Calculated properties

| Crystal | Symmetry | System | Method | Remark | Result |
|---|---|---|---|---|---|
| Be-doped monoclinic Hf$_{0.5}$Zr$_{0.5}$O$_{2}$ (P21/c) with Be on 6.25% of cation sites and charge-compensating vacancies on 3.12% of O sites | - | stress-free, one quasi-random Hf15Zr15Be2O62 cell | DFT-r2SCAN | not checked against measurements | direction-averaged optical permittivity 4.52 |
| gaseous TaCl5(NMe3) | - | name: pentachloro(trimethylamine)tantalum | ωB97M-V without VV10//ωB97X-D3(BJ) | - | electric dipole moment 5.15 D |
| Rh on Zr's site in amorphous Ru50Zr50 | - | mean over sites | DFT-r2SCAN | not checked against measurements; a learned potential made the glass; only 1 site gave a value | E$_{f}$ of the substitutional defect relative to bulk Rh and bulk Zr 1.18 eV |
| amorphous In-Ga-O with In:Ga = 1:1 | - | nearest metal to an H on metal at an O vacancy holding one H (charge +1) | DFT-r2SCAN | such values missed their lab check, which had only other elements; a learned potential made the glass; some sites include a lasting rearrangement of the glass | mean abs(C_Q) of ¹¹⁵In over 4 sites where the atom is In 240 MHz; minimum magnitude of the ¹¹⁵In quadrupolar coupling constant C_Q over 4 In sites 206 MHz; maximum magnitude of the ¹¹⁵In quadrupolar coupling constant C_Q over 4 In sites 285 MHz; site-to-site variation in the absolute ¹¹⁵In quadrupole coupling constant C_Q (1σ, 4 indium sites) 35 MHz |
| the reaction SiH2N(CH3)2* → SiHN(CH3)2* + H* on Si-terminated tetragonal MoSi2(112) | - | - | RPBE//rev-vdW-DF2 | not checked against measurements; the surface itself rearranges | ΔE of reaction with adsorbates at infinite separation -0.20 eV |
| amorphous Al$_{2}$O$_{3}$ with 7.2 OH/nm² | - | (ethylcyclopentadienyl)(pyrrolyl)ruthenium adsorbed, 1.11 nm² cell | transition-state theory on r2SCAN+rVV10 | not checked against measurements; one patch of a glass that a learned potential made; the slab has a lower form | Arrhenius E$_{des}$ for intact molecular desorption at 250 °C 1.85 eV; log10 of the frequency factor for molecular desorption in s⁻¹ at 250 °C 19.0; log10 of the first-order rate constant for molecular desorption in s⁻¹ at 150 °C -3.0; log10 of the first-order rate constant for molecular desorption in s⁻¹ at 250 °C 1.2; log10 of the first-order rate constant for molecular desorption in s⁻¹ at 350 °C 4.1; log10 of the first-order rate constant for molecular desorption in s⁻¹ at 450 °C 6.1 |
| dissociation of adsorbed AlHBr into AlBr* and H* on Al-terminated Al$_{3}$Ti(110) | - | - | rev-vdW-DF2 | this method missed its lab check | E$_{TS}$ − E$_{IS}$, with the adsorbed reactant as initial state 0.36 eV |
| bare Ru(0001) | - | Co atom (in C6H5CoO; bonded to 6 C, and to 3 Ru of the surface) of reacted CoCp(CO)2 (split into C6H5CoO (on Ru) and CO (on Ru)), coverage 0.99 per nm² | r2SCAN on r2SCAN+rVV10 geometries | other products may be lower | net Bader charge of the cobalt atom in the ground state 0.45 e; Co Bader charge (core-hole state, incl. hole charge) 0.32 e; number of electrons gained by the adsorbate on core-hole formation from Bader analysis, which overestimates the charge transfer 1.02 |
| wurtzite GaN | P63mc | Li on Ga's site, charge 0, spin 1, about Cs symmetry, nucleus: Ga with 4 N at 1.91 to 1.96 Å, 3.84 Å from the atom with the most spin, mean of 2 alike | DD-PBE0 on HSE06 geometries | the isotropic part lacks core polarization | isotropic hyperfine parameter a(⁶⁹Ga) -7.29 MHz; axial hyperfine coupling constant b of ⁶⁹Ga (with A∥ = a + 2b) 0.79 MHz |
| gaseous Sb(NH2)⁻ | - | doublet, anion of: amidoantimony | ωB97X-D3(BJ) | - | d(Sb–N) 2.097 Å |
| added oxygen atom in amorphous Ta$_{50}$C$_{25}$N$_{25}$ | - | mean over cells, without zero-point energy | RPBE on rescaled r2SCAN geometries | not checked against measurements; a most stable site has a host atom moved to another place, and a lower one may have been missed; a learned potential made the glass | solution energy E$_{s}$ per dissolved atom at the energetically preferred site, from O$_{2}$ gas (spin S = 1) -3.22 eV |
| gas-phase reaction SiMe3(NH2) → SiMe2(NH2) + Me | - | - | PBE0-D3(BJ) | - | length of the Si-C bond to the dissociating ligand before dissociation 1.877 Å; total WMBO to the leaving ligand 0.84; relaxed force constant of the bond that breaks 278 N/m; Bader charge of the leaving ligand in the reactant -0.73 e; vertical electronic dissociation energy (unrelaxed fragments) 418 kJ/mol |
| amorphous Si$_{3}$N$_{4}$ film surface with NH$_{2}$ and NH site densities of 4.3 and 4.3 nm⁻², respectively | - | reaction N-H* + Hf(NO3)4 → N-Hf(NO3)3* + HNO3 at a full inhibitor layer of acetic acid (bound by AcOH + NH2* → C2H3O2* + NH3; 4.3 per nm²), less one molecule per cell,, 1.16 nm² cell, gas at 10 Pa | transition-state theory on ωB97M-V//r2SCAN+rVV10 | not checked against measurements; its edge-sharing tetrahedra may be unusually reactive; one patch of a glass that a learned potential made; the slab has a lower form; with estimated vibrations | Arrhenius activation energy E$_{a}$ with the adsorbed state as initial state, T = 250 °C 1.43 eV; log10 of the surface reaction rate constant relative to the adsorbed state, k in s⁻¹, T = 250 °C -0.7; log k$_{b}$ (base 10, backward reaction, s⁻¹) at 250 °C 5.0; Arrhenius activation energy for desorption of the gaseous product at 250 °C 0.57 eV; common logarithm of k$_{des}$ in s⁻¹ for the volatile product at 250 °C 11.4; log10 of the fraction of impinging molecules that react at 250 °C -5.8 |
| calcium-substituted bulk Al$_{0.75}$Sc$_{0.25}$N in the graphite-like hexagonal phase (sheets held planar, 6.25% of cations substituted, compensated by removing 2.08% of the nitrogen) | - | stress-free, one quasi-random Al33Sc12Ca3N47 cell | r2SCAN+rVV10 | the same calculation in HSE06 missed its lab check | calculated band gap (counting any defect levels) 1.74 eV |
| a free-standing (-101) film of 8 cation layers cut from monoclinic (P21/c) HfO2 | - | with 1 × (O added as a peroxide) on each face per 35 Å² cell | one-shot HSE06 on r2SCAN+rVV10 orbitals and geometries | not checked against measurements; the k-mesh can miss a band edge | ionisation potential averaged over the two faces 8.19 eV; mean electron affinity of the two faces 3.21 eV; calculated band gap (counting any surface states) 4.99 eV |
| copper | Fm-3m | foreign W atom on the (100) crystal face, unreconstructed, with the step along [011], on the vicinal (9 -1 1) surface with terraces 11.4 Å wide, one W per 7.6 Å of step, with W as an adatom on the terrace | DFT-PBEsol | - | local magnetic moment on W 1.8 μB |
| conversion of H$_{3}$PO$_{4}$ and SiH(OH)$_{2}$(OSiH$_{3}$) to P(O)(OH)$_{2}$(OSiH(OH)$_{2}$) and SiH$_{3}$(OH) in aqueous medium | - | undissociated molecules at 1 mol/L in pure water, no explicit solvent | DLPNO-CCSD(T)/CBS//B3LYP-D4 plus ωB97M-V/SMD solvation | checked against only a few measurements | reaction Gibbs energy Δ$_{r}$G at 25 °C 12.0 kJ/mol |
| amorphous In-Ga-Zn oxide (In:Ga:Zn = 1:1:4) | - | O atom (neighbours Zn at 1.91 Å (which has 3 O), Zn at 1.96 Å (4 O), Zn at 1.98 Å (4 O), Zn at 2.02 Å (4 O); 2.9 Å from the defect) at an O vacancy (charge +2; the missing O was bonded to 1 In, 1 Ga and 1 Zn; nearest metals In at 2.2 Å, Zn at 2.3 Å, Ga at 2.8 Å, Zn at 3.1 Å and Zn at 3.4 Å) | HSE06 on r2SCAN geometries | such values missed their lab check; a learned potential made the glass; the sign means little, as η is near 1 | ¹⁷O quadrupole coupling constant (C_Q) 1.19 MHz; quadrupolar asymmetry 0.87 |
| the reaction PF3* → PF2* + F* on Rh(111) | - | - | optB88-vdW//rev-vdW-DF2 | not checked against measurements | ΔE of reaction with adsorbates at infinite separation 0.46 eV |
| aqueous oxidation of the Si-Si bond of Si(SiH3)(NH2)(OH)-SiH3 (a cluster model of silicon with nitrogen) by peracetic acid | - | 3 further explicit waters, etchant at 1 mol/L, multistep oxidation | ωB97M-V/SMD//B3LYP-D4 | this method missed its lab check; the change with temperature is unreliable | effective activation Gibbs energy at 80 °C (maximum rise above the lowest preceding minimum, reactants included) 52.8 kJ/mol; log10 k (Eyring, per bond, k in s⁻¹, 80 °C, 1 M etchant) 5.1 |
| isolated system of one neutral zinc atom and one neutral arsenic atom | - | lowest electronic state found, relative to the separate atoms | scalar-relativistic CCSD(T) | not checked against measurements | interaction energy ΔE$_{int}$ at 1.8 Å 2.481 eV; interaction energy ΔE$_{int}$ at 2 Å 0.837 eV; interaction energy ΔE$_{int}$ at 2.2 Å 0.275 eV; interaction energy ΔE$_{int}$ at 2.4 Å -0.029 eV |
| non-crystalline In–Ga–Zn oxide with [In]:[Ga]:[Zn] = 2:1:2 | - | O atom (bonded to 1 In, 1 Ga and 1 Zn; 3.58 Å from the defect) at an O vacancy holding two H (charge +2; as one H on metal and a hydroxyl; the missing O was bonded to 2 In and 2 Zn; nearest metals In at 2.2 Å, In at 2.6 Å, Zn at 2.7 Å, Zn at 3.0 Å and In at 3.8 Å) | DFT-r2SCAN | such values missed their lab check; a learned potential made the glass; the structure isn't a minimum in HSE06 | ¹⁷O quadrupole coupling constant (C_Q) 4.80 MHz; quadrupolar asymmetry 0.48 |
| CH$_{3}$C(N)N on the Al/Co-terminated (110) surface of CoAl | - | - | rev-vdW-DF2 | this method missed its lab check | reaction energy to form it from the gases CH$_{4}$, NH$_{3}$ and H$_{2}$ 1.73 eV |
| dipalladium silicide | P-62m | (10-11)-oriented surface, outer planes as cut: Pd/Pd/Si/PdSi at depths of 0.0/0.5/0.7/1.2 Å | rev-vdW-DF2 | not checked against measurements | surface energy per unit area (at mid-range chemical potentials) 1.69 J m⁻²; surface energy per unit area (Si-poor limit) 1.75 J m⁻²; surface energy per unit area (Si-rich limit) 1.63 J m⁻² |